First-principles data

According to r²SCAN+rVV10, a Ga atom (in CH3Ga; bonded to C, and to 4 W of the surface) of reacted GaMe3 (split into CH3Ga (on W) and 2 × CH3 (on W)) on bare (110)-oriented tungsten surface (coverage 0.88 per nm²) (remark: other products may be lower) has a bond length Ga-C of 1.96 Å, a shortest bond length Ga-W (to the surface) of 2.57 Å, a longest bond length Ga-W (to the surface) of 3.06 Å and a height above the adsorbate-free surface's top heavy atom of 2.0 Å.
According to r²SCAN+rVV10, a Ga atom (in CH3Ga; bonded to C, and to 2 O of the surface) of the adsorbed product of the step O-H* + O-GaMe2* → (O)2GaMe* + CH4 (earlier: GaMe3 binds at O-H and loses Me as CH4) on amorphous SiO₂ surface with OH at an areal density of 4.1 nm⁻² (coverage 0.69 per nm²) (remark: one small patch, and a learned potential made the glass; the surface is metastable, as it has a lower form; the product may have lower forms) has a bond length Ga-C of 1.92 Å, a shortest bond length Ga-O (to the surface) of 1.76 Å, a longest bond length Ga-O (to the surface) of 1.78 Å and a height above the adsorbate-free surface's top heavy atom of -0.7 Å.